## orthorhombic Mg$_4$AuBi in Pmc2$_1$, #26
r²SCAN results
ε$_2$^inter(0.5 eV): 51
ε$_2$^inter(0.75 eV): 32
ε$_2$^inter(1 eV): 35
ε$_2$^inter(1.25 eV): 32
ε$_2$^inter(1.5 eV): 26
ε$_2$^inter(2 eV): 28

## orthorhombic Ba$_5$Ti$_2$As$_6$ in Pbam, #55
r²SCAN+rVV10 results
electron effective mass m$_n$* (density of states): 1.9 mₑ
300 K effective density of conduction-band states N$_C$: 6.3e+19 cm⁻³
energy separation to the next conduction band: 0.00 eV
m$_h$*: 1.1 mₑ
density of states effective mass of holes: 1.7 mₑ
effective valence band density of states (300 K): 5.6e+19 cm⁻³

## tetragonal PtCu$_2$Zn$_4$ in I4/mmm, #139
r²SCAN results
bulk modulus: 131 GPa

## tetragonal Tl$_2$InPaF$_8$ in I$\bar{4}$m2, #119
r²SCAN results
formation energy from the elements: -3.00 eV per atom

## KNaAmTaO5 in P4/nmm
r²SCAN results
average electron effective mass: 11.00 mₑ

## orthorhombic VNi$_6$Zn$_5$ in Cmmm, #65
r²SCAN results
density of states at the Fermi level: 0.57 per eV per atom

## orthorhombic Ba$_3$Pb$_2$(BO$_3$)$_3$Br in C222$_1$, #20
r²SCAN results
ratio of bulk modulus to shear modulus: 2.15
longitudinal sound velocity v$_L$: 3.80 km s⁻¹
S-wave velocity V$_S$: 2.03 km s⁻¹
average acoustic velocity: 2.27 km s⁻¹
θ$_D$: 263 K
κ$_{min}$: 0.66 W/(m K)

## tetragonal BaBe$_2$N$_2$ in I4/mcm, #140
r²SCAN results
bulk modulus: 105 GPa

## tetragonal MgAlSi in P4/nmm, #129
r²SCAN results
Drude plasma frequency: 7.11 eV
rms band velocity at the Fermi level: 9.95 ×10⁵ m/s
ρ$_{0λ}$ product: 10.4 ×10⁻¹⁶ Ω m²
minimum plasma frequency: 4.54 eV
largest intraband plasma frequency: 8.09 eV
resistivity × MFP along the best axis: 8.34 ×10⁻¹⁶ Ω m²

## Sr2Cu15Ga2 in R-3m
r²SCAN results
small-sphere absorption in water over the 400–700 nm range: 21 μm²/μm³
small-sphere absorption in water over the 700–1350 nm range: 2.7 μm²/μm³

## orthorhombic Pd$_8$Zn$_3$P$_2$ in Cmmm, #65
HSE06 results
calculated band-gap energy: 0.00 eV

## ScZrNi2 in Amm2
r²SCAN results
number of 3d electrons per scandium atom in filled states: 1.9
DOS-weighted average of E − E$_F$ over occupied Sc 3d states: -2.04 eV
number of 4d electrons per zirconium atom in filled states: 3.2
DOS-weighted average of E − E$_F$ over occupied Zr 4d states: -2.29 eV
number of 3d electrons per nickel atom in filled states: 8.8
DOS-weighted average of E − E$_F$ over occupied Ni 3d states: -2.21 eV

## triclinic C$_{15}$H$_{14}$N$_3$O$_2$Pd in P$\bar{1}$, #2
r²SCAN+rVV10 results
energy separation between the two highest valence bands: 0.42 eV

## monoclinic FeNb$_4$S$_8$ in C2/m, #12
r²SCAN+rVV10 results
zz component of the Fe electric-field-gradient tensor in its principal axis system: 11.6 ×10²¹ V/m²
(V$_{xx}$ − V$_{yy}$)/V$_{zz}$ at the Fe site: 0.17

## trigonal TlCeMo$_2$O$_8$ in P$\bar{3}$m1, #164
r²SCAN+U results
average QTAIM charge of Tl: 0.86 e
average QTAIM charge of Ce: 2.28 e
average QTAIM charge of Mo: 2.76 e
average QTAIM charge of O: -1.08 e

## trigonal ordered Cd$_{0.5}$Zn$_{0.5}$O in P3m1, #156
r²SCAN results
electron effective mass m$_n$* (density of states): 0.13 mₑ
300 K effective density of conduction-band states N$_C$: 1.2e+18 cm⁻³
m$_h$*: 1.3 mₑ
density of states effective mass of holes: 3.2 mₑ
effective valence band density of states (300 K): 1.5e+20 cm⁻³
energy separation between the two highest valence bands: 0.00 eV